First-principles data

interstitial H near the interface of amorphous HfO2 on amorphous SiO2, 0.4 Å into the amorphous SiO2 from interface 2, bonded to 1 O at charge +1, bonded to 1 Si at charge -1 by r2SCAN meta-GGA (remark: one site in one model; a metastable level in HSE06; the H stays a proton, with its electrons on the stack's own atoms; the same calculation in HSE06 missed its lab check) -> transition level above valence band of amorphous HfO2 (+1/0) 4.24 eV
H interstitial near the amorphous HfO₂/amorphous Al₂O₃ interface, 2.3 Å inside a-HfO₂ from interface 2, coordinated by 1 O (q = +1) or 2 Hf (q = -1) by TASK (remark: one site in one model; its depth differs with its charge; the same calculation in HSE06 missed its lab check) -> transition level above valence band of amorphous HfO2 (+1/-1) 3.17 eV